Calculated properties

r2SCAN gives B2 TiRu in Pm-3m, cubic a mean Bader effective charge Q_B of Ti of 1.45 e and a mean Bader effective charge Q_B of Ru of -1.45 e.
r2SCAN predicts that Li2BaPa2O7 in I4/mmm, tetragonal has a mean Bader effective charge Q_B of Li of 0.91 e, a mean Bader effective charge Q_B of Ba of 1.60 e, a mean Bader effective charge Q_B of Pa of 2.93 e and a mean Bader effective charge Q_B of O of -1.33 e.
r2SCAN+rVV10 gives Ca4Bi2S in I41/acd a mean Bader effective charge Q_B of Ca of 1.42 e, a mean Bader effective charge Q_B of Bi of -2.04 e and a mean Bader effective charge Q_B of S of -1.60 e.
r2SCAN+rVV10 gives KAcTiS4 in P21/m a mean Bader effective charge Q_B of K of 0.85 e, a mean Bader effective charge Q_B of Ac of 2.09 e, a mean Bader effective charge Q_B of Ti of 1.77 e and a mean Bader effective charge Q_B of S of -1.18 e.
r2SCAN gives NaGe3P3 in Pmc21 a mean Bader effective charge Q_B of Na of 0.85 e, a mean Bader effective charge Q_B of Ge of 0.47 e and a mean Bader effective charge Q_B of P of -0.76 e.
r2SCAN predicts that LaPdAl3 in I4mm, tetragonal has a mean Bader effective charge Q_B of La of 1.45 e, a mean Bader effective charge Q_B of Pd of -2.81 e and a mean Bader effective charge Q_B of Al of 0.46 e.
r2SCAN gives K3PaTa2O9 in P-3m1 a mean Bader effective charge Q_B of K of 0.84 e, a mean Bader effective charge Q_B of Pa of 2.97 e, a mean Bader effective charge Q_B of Ta of 3.04 e and a mean Bader effective charge Q_B of O of -1.29 e.
r2SCAN+U predicts that La2CuRhO6 in P-1, triclinic has a mean Bader effective charge Q_B of La of 2.16 e, a mean Bader effective charge Q_B of Cu of 1.24 e, a mean Bader effective charge Q_B of Rh of 1.56 e and a mean Bader effective charge Q_B of O of -1.18 e.
r2SCAN predicts that Sr2CaUN4 in P2/m, monoclinic has a mean Bader effective charge Q_B of Sr of 1.43 e, a mean Bader effective charge Q_B of Ca of 1.47 e, a mean Bader effective charge Q_B of U of 2.44 e and a mean Bader effective charge Q_B of N of -1.69 e.
r2SCAN+rVV10 gives Ba2Sn3Sb6 in Pnma a mean Bader effective charge Q_B of Ba of 1.28 e, a mean Bader effective charge Q_B of Sn of 0.25 e and a mean Bader effective charge Q_B of Sb of -0.55 e.
r2SCAN predicts that YAcCo4B4 in P4/mmm, tetragonal has a mean Bader effective charge Q_B of Y of 1.79 e, a mean Bader effective charge Q_B of Ac of 1.59 e, a mean Bader effective charge Q_B of Co of -0.19 e and a mean Bader effective charge Q_B of B of -0.65 e.
r2SCAN+rVV10 predicts that Cs2GeTe4 in Pnma, orthorhombic has a mean Bader effective charge Q_B of Cs of 0.76 e, a mean Bader effective charge Q_B of Ge of 0.40 e and a mean Bader effective charge Q_B of Te of -0.48 e.